Formula & Symmetry & Functional & DOS at E$_F$ [per eV per atom] \\
\hline
Y3Cu4Sn2Si2 & Immm & DFT (r2SCAN) & 0.21 \\
cubic Pd$_4$Ni$_3$SrO$_{12}$ & Im$\bar{3}$, #204 & r²SCAN+U & 0.29 \\
monoclinic Zn$_3$Nb$_2$Ti$_4$C$_3$ & C2/c, #15 & DFT (r2SCAN) & 0.46 \\
monoclinic GaPt$_5$Ti$_6$ & C2/m, #12 & DFT (r2SCAN) & 0.59 \\
orthorhombic AlHf$_3$O & Cmcm, #63 & DFT (r2SCAN) & 0.47 \\
rhombohedral Zr$_2$Ba$_3$S$_6$ & R$\bar{3}$c, #167 & r²SCAN+rVV10 & 0.23 \\
NbMo3Ga2C2 & P3m1 & DFT (r2SCAN) & 0.57 \\
orthorhombic Ru$_3$Er$_2$Ge$_5$ & Ibam, #72 & DFT (r2SCAN) & 0.14 \\
Nb2NiGe & P21/m & DFT (r2SCAN) & 0.79 \\
monoclinic MgLa$_3$ & C2/m, #12 & DFT (r2SCAN) & 0.99 \\
TiMnCo & Imma & DFT (r2SCAN) & 0.54 \\
cubic WTaK$_2$O$_6$ & Fm$\bar{3}$m, #225 & r²SCAN+U & 0.13 \\